amorphous InGaZnO4, In atom (with a share of the trapped electrons; neighbours O at 2.13, 2.16 and 2.18 Å; nearest metal In at 2.80 Å; 3.43 Å from the defect) at interstitial H (charge -1; as a hydroxyl; nearest metals Zn at 2.2 Å, Ga at 2.4 Å, Ga at 2.6 Å, In at 2.7 Å and Ga at 3.1 Å) by LAK on r2SCAN geometries (remark: such values missed their lab check, which had only other elements; a learned potential made the glass; the structure isn't a minimum in HSE06; metals trap two of the electrons, and in HSE06 such forms are almost never as stable as charge +1; includes a lasting rearrangement of the glass) -> C_Q(¹¹⁵In) -272 MHz, EFG tensor asymmetry 0.78
stack of α-In2Se3 (fourfold side down), α-In2Se3 (fourfold side down) and α-In2Se3 (fourfold side up) (bottom to top) in AbBcA CaAbC BaCcB stacking, stacking notation starts at the bottom, capitals mark anions by r2SCAN+rVV10 (remark: not checked against measurements; rough, as the gap is nearly or fully closed) -> calculated electronic band gap 0.06 eV
O2 on Ru(0001) with 5.9 preadsorbed C2H5 per nm², supercell area of 1.02 nm² by optB88-vdW//rev-vdW-DF2 (remark: the same calculation in rev-vdW-DF2 missed its lab check on clean surfaces; an adsorbed state may be short-lived) -> adsorption energy (negative values indicate binding) -2.01 eV
Zr adatom on Al-terminated D023 Al3Zr(103), unreconstructed surface, lowest-energy termination by RPBE (remark: not checked against measurements; its lowest form is Zr on Al's site plus Al adatom; a lower form of the defect may exist; uses lower magnetic states in which it wasn't relaxed; this ideal face wouldn't be stable in equilibrium) -> E_form^eff (T = 300 °C, vs. bulk crystal at exact stoichiometry) 0.90 eV
the aqueous reaction H2O2 + SiH(SiH3)(OSiH3)2 → H2O + SiH(OSiH3)3, undissociated molecules at 1 mol/L in pure water, no explicit solvent by DLPNO-CCSD(T)/CBS//B3LYP-D4 plus ωB97M-V/SMD solvation (remark: checked against only a few measurements) -> reaction Gibbs energy Δ_rG at 25 °C -562.0 kJ mol⁻¹
the gas-phase ion-pair formation e⁻ + Rh(CO)3(NO) → Rh(CO)3⁺ + NO⁻ + e⁻ by r2SCAN-D4//ωB97X-D3(BJ) (remark: not checked against measurements) -> thermodynamic energy threshold E_thr at 0 K 9.36 eV
polar o-Hf0.5Zr0.5O2 with 3.12% of the cations replaced by Ca and 1.56% of the O sites left vacant as compensation, biaxially strained (+3%) (001) film, single Zr16Hf15CaO63 SQS, coherent polarization reversal by exchange of the polar and nonpolar spacer layers by r2SCAN+rVV10 (remark: not checked against measurements; the path passes a structure below both polar states) -> energy barrier to polarisation reversal, ΔE_b 5.5 meV per formula unit
hydroxylated monoclinic HfO2(-111) surface (2.3 terminal OH/nm², 2.3 bridging OH/nm²), surface O atom (bonded to 3 Hf, and to Mo of the adsorbate; 1.1 Å below the adsorbate-free surface's top heavy atom) beside intact adsorbed MoO2Cl2, surface coverage 0.76 nm⁻² by r2SCAN+rVV10 -> shortest O–Hf bond length 2.27 Å, longest O–Hf bond 2.33 Å, surface–adsorbate O–Mo bond length 2.06 Å
wurtzite GaN [P63mc], vacancy-iron pair (V(N)–Fe(Ga)), charge +1, spin 5/2, about Cs symmetry, nucleus: Ga with 4 N at 1.94 to 1.96 Å, 3.19 Å from the atom with the most spin, mean of 2 alike by r2SCAN on HSE06 geometries -> ⁶⁹Ga nuclear quadrupole coupling eQV_zz/h 6.80 MHz, Voronoi atomic spin population ρ 0.011 electrons
reaction Ti(N(CH3)2)2Cl* + AlH3Cl* → TiH(N(CH3)2)2Cl* + AlH2Cl* on Al-terminated Al3Ti(110) by optB88-vdW//rev-vdW-DF2 (remark: the same calculation in rev-vdW-DF2 missed its lab check) -> E_act vs. separately adsorbed reactants 0.39 eV
H-transfer step from adsorbed CH3CHC(O)CHCHCHCH to the Ni(111) surface, CH3CHC(O)CHCHCHCH* → CH2CHC(O)CHCHCHCH* + H* by harmonic transition-state theory on optB88-vdW//rev-vdW-DF2 (remark: the same calculation in rev-vdW-DF2 missed its lab check on barriers; close to its periodic image, so may depend on the cell's size) -> base-10 logarithm of the forward reaction rate constant in s⁻¹ at 200 °C 7.3, base-10 logarithm of the forward reaction rate constant in s⁻¹ at 300 °C 8.3, base-10 logarithm of the forward reaction rate constant in s⁻¹ at 400 °C 8.9, log₁₀(k_−1/s⁻¹), reverse step, per site with θ = 1 for each reacting adsorbate, T = 300 °C 6.1
Sn:Hf0.5Zr0.5O2, monoclinic P21/c, with Sn on 6.25% of cation sites and uncompensated V_O on 3.12% of O sites, zero pressure, one Hf15Zr15Sn2O62 SQS by r2SCAN+rVV10 (remark: not checked against measurements) -> smallest of the three pseudocubic lattice parameters 5.084 Å, intermediate-length cell edge in the pseudocubic setting 5.201 Å, pseudocubic long-axis length 5.282 Å